In2GeF6 in C2/m
functional: DFT (PBEsol)
crystallographic density Dx: 4.589 g cm⁻³
average distance from each atom to its closest neighbor: 1.971 Å
unit-cell edge length a: 6.502 Å
b: 7.397 Å
c lattice constant: 6.643 Å
interaxial angle β in the conventional cell: 109.4 deg

Co3Pd5 in P2/m
functional: MACE-MPA-0 (machine-learned potential)
remark: not the ground state
E_form: 0.1 eV/atom

Sn4GeS4Se6 in P3m1, +2.4% uniaxial strain along [0001]
functional: HSE06+D3
calculated VBM–CBM gap: 0.6 eV

Hf5Ag3 in P4/mmm, in the Hf5Pd3 lattice
functional: DFT (PBEsol)
DOS within ~0.2 eV of EF: 0.704 states/eV per atom

Li8Ag in I4/mmm
functional: DFT (r2SCAN)
DOS within ~0.2 eV of EF: 0.428 states/eV per atom

Mo3InO9 in P6mm
functional: MVS
net magnetization: 0.1 μB/atom

RhSn2 in I4/mcm, +2% (001) biaxial strain, out-of-plane dimension fixed
functional: DFT (r2SCAN)
DOS within ~0.2 eV of EF: 0.379 states/eV per atom
mean in-plane stress σ∥ (positive = tensile): 5.194 GPa

ZrCuAl in Imma
functional: HISS
net magnetization: 0.4 μB/atom